First-principles data

## LiMgAs [F4̄3m, #216]
G0W0@r2SCAN results
computed direct–fundamental quasiparticle gap difference (G₀W₀, electron–hole interaction neglected): 0.50 eV

## Ba₂ZnO₃ [C2/c, #15]
G0W0@r2SCAN results
computed direct–fundamental quasiparticle gap difference (G₀W₀, electron–hole interaction neglected): 0.00 eV

## CuBS₂ [I4̄2d, #122]
G0W0@r2SCAN results
computed direct–fundamental quasiparticle gap difference (G₀W₀, electron–hole interaction neglected): 0.00 eV

## Mg₂Ge₃O₈ [P4₃32, #212]
G0W0@r2SCAN results
computed direct–fundamental quasiparticle gap difference (G₀W₀, electron–hole interaction neglected): 0.03 eV

## 3R-silver aluminate
G0W0@r2SCAN results
computed direct–fundamental quasiparticle gap difference (G₀W₀, electron–hole interaction neglected): 1.21 eV

## InGaN2 [I-42d]
G0W0@r2SCAN results
computed direct–fundamental quasiparticle gap difference (G₀W₀, electron–hole interaction neglected): 0.00 eV

## SrGa12O19 [P63/mmc]
G0W0@r2SCAN results
computed direct–fundamental quasiparticle gap difference (G₀W₀, electron–hole interaction neglected): 0.00 eV

## CuPt-ordered In₀.₅Ga₀.₅P
G0W0@r2SCAN results
computed direct–fundamental quasiparticle gap difference (G₀W₀, electron–hole interaction neglected): 0.00 eV